First-principles data

At the PBEsol on rescaled r2SCAN geometries level, the Cu-O pair (Cu on Ru's site and interstitial O) in Ru (P63/mmc) (96-site supercell) (remark: not checked against measurements; the interaction reaches far, so further shells and periodic images may matter; only an order of magnitude, with no vibrational entropy) shows a base-10 logarithm of the mass-action constant for pair formation at 100 °C (dilute solution, concentrations per host atom) of 7.3 and a base-10 logarithm of the mass-action constant for pair formation at 400 °C (dilute solution, concentrations per host atom) of 4.0.